Calculated properties

LAK run on (110) IrSnSe surface (P2₁/c), 8.6 Å thick film finished: vacuum work function = 5.14 eV
r²SCAN+D3(BJ)-ATM run on ScZrRuIn (P4mm), niobium-on-scandium substitution, 1 of 8 replaced finished: substitutional energy = 1.74 eV
PET-OMat-S (machine-learned potential) run on La₄Ir₃Cu (Pmm2), neutral iridium-site vacancy (site 1 of 3), 32-site supercell, all Δμ = 0 relative to the elemental phases finished: E_f = 0.91 eV
DFT-r2SCAN run on Mg₂CrCo₃S₈ (R3̄m) (remark: not the ground state) finished: unit-cell edge length a = 6.967 Å, lattice parameter c = 17.15 Å
SevenNet-l3i5 (machine-learned potential) run on Zr₂AlFe₇Au₂ (Cmm2), dopants close together finished: energy of the pair relative to the two isolated defects = 0.078 eV
DFT-HSE06 run on HfTa3V4C8 (Pm), neutral C vacancy (site 7 of 8), 32-atom cell, from the pure elements (remark: doubtful: it includes the strain energy of another functional's geometry) finished: E_f = 0.07 eV
TM run on (100) ordered Zr₀.₅Ti₀.₅AsTe surface (Imm2), 3.6 Å thick film (remark: doubtful: the gap is so narrow that the bands may be crossed or inverted) finished: calculated smallest direct gap = 0.143 eV
r²SCAN+rVV10 run on Cd₄HgZnTe₆ (Cm), neutral hydrogen interstitial defect, 36-atom host supercell finished: calculated width of the largest electronic gap close to E_F = 0.729 eV, calculated gap between the highest occupied and lowest unoccupied levels = 0.000 eV
DFT-r2SCAN run on (101̄0) Sc₃PtZn₃Si₂ surface (P6̄2m), 5.6 Å thick film finished: mean nearest-neighbour distance = 2.583 Å, slab thickness between the outermost nuclei = 4.490 Å, shortest interatomic distance d_min = 2.495 Å
DFT (LDA) run on HfPt₃S₂Se₆ (Cm), neutral interstitial hafnium, 24-atom host supercell finished: calculated gap between the highest occupied and lowest unoccupied levels = 0.000 eV
DFT-PBEsol run on silver antimony disulfide (AgSbS₂) (Pnma), (100) face, 15.4 Å thick film finished: CBM depth below vacuum = 4.66 eV
HISS run on (110) ordered InP₀.₅As₀.₅ surface (Pca2₁), 10.3 Å thick film finished: calculated band gap = 0.81 eV
vdW-DF run on (001) HfVO₄ surface (P2₁/c), 4.9 Å thick film (remark: doubtful: it includes the strain energy of another functional's geometry) finished: E_surf = 1.13 J m⁻²
DFT-PBEsol run on (100) ReGa₃ surface (P4₂/mnm), 6.5 Å thick film finished: E_surf = 1.83 J m⁻²
DFT-PBEsol run on ordered Pb₄SnSe₂.₅Te₂.₅ (P1), sulfur-on-tellurium substitution (site 2 of 5), 1 of 10 replaced finished: calculated gap between the highest occupied and lowest unoccupied levels = 0.178 eV
DFT-HSE06 run on NbCo₄Cu (F4̄3m), neutral copper-site vacancy, 24-atom host supercell finished: N(E) within ~0.4 eV of E_F = 0.355 states/eV per atom, spin polarisation in the vicinity of the Fermi level = -10.34 %, largest local spin magnetic moment μ_spin = 1.995 μB
PBEsol+DMFT run on (110) TiNb₂CN₂ surface (I4/mmm), 4.3 Å thick film finished: maximum long-time d-shell magnetic moment in the paramagnetic phase = 0.118 μB, instantaneous d-shell moment (maximum over sites) = 1.617 μB, ratio of the quasiparticle effective mass to the band mass = 1.131
r²SCAN+rVV10 run on Ni₃Cu (I4/mmm), neutral boron interstitial defect, 32-atom host supercell finished: N(E) within ~0.4 eV of E_F = 0.987 states/eV per atom, spin polarisation in the vicinity of the Fermi level = -63.67 %, cell spin magnetic moment = 11.97 μB, largest local spin magnetic moment μ_spin = 0.656 μB
rVV10 run on NbWSSe₃ (Pmn2₁) finished: frequency of the lowest Γ-point optical mode (negative values denote imaginary frequencies) = 19.30 cm^-1
r²SCAN+rVV10 run on (001) LaNiGe₂ surface (Cmcm), 6.3 Å thick film finished: vacuum work function = 3.88 eV
DFT-r2SCAN run on (112̄0) BaPdCuSi surface (R3m), 6.3 Å thick film finished: N(E) within ~0.2 eV of E_F = 0.516 states/eV per atom
MS-PBEl run on MgRh₃B (Amm2), neutral interstitial boron, 30-site supercell, all Δμ = 0 relative to the elemental phases (remark: doubtful: it includes the strain energy of another functional's geometry) finished: E_f = 0.12 eV
MACE-MPA-0 (machine-learned potential) run on Y₄TaN₅ (I4), oxygen-on-nitrogen substitution (6-fold site), 1 of 20 replaced finished: substitutional energy = -2.33 eV
DFT-HSE06 run on Ti4SnC2Se (P-6m2), Mo substituting for Ti (site 1 of 2), 1 in 16 finished: N(E) within ~0.4 eV of E_F = 0.341 states/eV per atom
DFT-r2SCAN run on Ta₃W₃Mo₂ (Amm2), hafnium-on-tantalum substitution (next to 2 Mo, 2 Ta and 4 W), 1 of 12 replaced finished: unit-cell edge length a = 4.536 Å, cell parameter along the b axis = 9.079 Å, lattice parameter c = 6.419 Å, average distance from the dopant site to its 8 nearest neighbors = 2.805 Å, volume change per atom = 0.431 %
MS2 run on zirconium(I) fluoride (ZrF) (P4₂/mmc) finished: N(E) within ~0.4 eV of E_F = 0.751 states/eV per atom
DFT-HSE06 run on Sc2In2AlN5 (R-3m), neutral In vacancy, 40-atom cell finished: calculated width of the largest electronic gap close to E_F = 1.454 eV, calculated gap between the highest occupied and lowest unoccupied levels = 0.000 eV, largest local spin magnetic moment μ_spin = 0.527 μB
DFT-HSE06 run on SrPbSn2O6 (I-42m) (remark: doubtful: the cell and its end members may not have kept one structure) finished: mixing enthalpy with respect to I4/mcm SrSnO₃ and I4/mcm PbSnO₃ = -1.830 meV per atom
rVV10 run on Hf2Sn3Se10 (C2/m) finished: average volume per atom = 26.7 Å3/atom
PBEsol0+SOC run on ordered InTe₀.₃₇₅Se₀.₅S₀.₁₂₅ (Pm), neutral sulfur-on-tellurium antisite defect (site 1 of 3), 32-atom host supercell finished: calculated width of the largest electronic gap close to E_F = 1.470 eV, calculated gap between the highest occupied and lowest unoccupied levels = 1.470 eV
HSE06+D3(BJ) run on Hf5S6Se2Te2 (Cm), neutral Te vacancy (site 1 of 2), 30-atom cell finished: calculated width of the largest electronic gap close to E_F = 0.843 eV, calculated gap between the highest occupied and lowest unoccupied levels = 0.000 eV
MACE-MPA-0 (machine-learned potential) run on B₂Al₈P₂SbAs₇ (Pm) finished: incompressibility = 81 GPa